1. HfSi2 in Cmcm, free-standing 0.82 nm diameter [100] nanowire, 12 atoms per repeat, as Hf4Si8, 300 K, current along the wire: DFT-r2SCAN (remark: not checked against measurements; partly reconstructed from the ideal cut) ballistic Landauer conductance 2.90 G₀, ballistic conductance per unit cross-sectional area 0.424 ×10¹⁵ S/m², ballistic conductance per unit area relative to bulk 1.16, ratio of electrical conductivity to that of the bulk for a common constant relaxation time 0.515
2. HfAl3 in I4/mmm, suspended 1.05 nm diameter [100]-oriented nanowire, D0₂₂ structure, 20 atoms per repeat, Al15Hf5, 300 K, current along the wire axis: RPBE on rescaled r²SCAN geometries (remark: not checked against measurements; partly reconstructed from the ideal cut) ballistic Landauer conductance 7.22 G₀, ballistic conductance per unit cross-sectional area 0.628 ×10¹⁵ S/m², ballistic conductance per unit area relative to bulk 1.23, ratio of electrical conductivity to that of the bulk for a common constant relaxation time 0.816
3. rhenium in P6_3/mmc, suspended 1.05 nm diameter [10-10]-oriented nanowire, 28 atoms/cell, 300 K, I ∥ wire axis: PBEsol + non-self-consistent spin-orbit coupling on rescaled r²SCAN geometries (remark: not checked against measurements; functionals differ widely on its moments) ballistic Landauer conductance 5.86 G₀, ballistic conductance per unit cross-sectional area 0.531 ×10¹⁵ S/m², ballistic conductance per unit area relative to bulk 0.545, ratio of electrical conductivity to that of the bulk for a common constant relaxation time 0.194
4. niobium in Im-3m, suspended 2.05 nm diameter [100]-oriented nanowire, 60 atoms/cell, 300 K, I ∥ wire axis: RPBE on rescaled r²SCAN geometries (remark: not checked against measurements; the k-mesh may miscount a channel) ballistic conductance Gb with EF shifted by -0.2 eV 60.5 G₀, ballistic conductance Gb with EF shifted by -0.1 eV 55.6 G₀, ballistic conductance Gb with EF shifted by +0.1 eV 47.7 G₀, ballistic conductance Gb with EF shifted by +0.2 eV 50.9 G₀
5. trimolybdenum silicide in Pm-3n, suspended 0.64 nm diameter [110]-oriented nanowire, 15 atoms per unit cell, composition Mo11Si4, T = 300 K, transport along the wire axis: PBEsol + non-self-consistent spin-orbit coupling on rescaled r²SCAN geometries (remark: not checked against measurements; functionals differ widely on its moments; its moments gain little, and may vanish with more k-points) ballistic conductance Gb with EF shifted by -0.2 eV 1.17 G₀, ballistic conductance Gb with EF shifted by -0.1 eV 1.21 G₀, ballistic conductance Gb with EF shifted by +0.1 eV 1.74 G₀, ballistic conductance Gb with EF shifted by +0.2 eV 0.974 G₀
6. niobium disilicide in P6_222, suspended 0.58 nm diameter [10-10]-oriented nanowire, 15 atoms per unit cell, composition Nb5Si10, T = 300 K, transport along the wire axis: DFT-r2SCAN (remark: not checked against measurements; partly reconstructed from the ideal cut) ballistic Landauer conductance 0.986 G₀, ballistic conductance per unit cross-sectional area 0.289 ×10¹⁵ S/m², ballistic conductance per unit area relative to bulk 0.841, ratio of electrical conductivity to that of the bulk for a common constant relaxation time 0.435
7. cobalt in Fm-3m, suspended 1.27 nm diameter [110]-oriented nanowire, 30 atoms/cell, 300 K, I ∥ wire axis: DFT-PBEsol (remark: not checked against measurements) ballistic conductance Gb with EF shifted by -0.2 eV 20.2 G₀, ballistic conductance Gb with EF shifted by -0.1 eV 19.6 G₀, ballistic conductance Gb with EF shifted by +0.1 eV 20.8 G₀, ballistic conductance Gb with EF shifted by +0.2 eV 22.4 G₀
8. nickel in Fm-3m, suspended 0.56 nm diameter [111]-oriented nanowire, 14 atoms/cell, 300 K, I ∥ wire axis: DFT-PBEsol (remark: not checked against measurements; a lower magnetic state may have been missed) ballistic conductance Gb with EF shifted by -0.2 eV 3.37 G₀, ballistic conductance Gb with EF shifted by -0.1 eV 3.02 G₀, ballistic conductance Gb with EF shifted by +0.1 eV 2.11 G₀, ballistic conductance Gb with EF shifted by +0.2 eV 2.38 G₀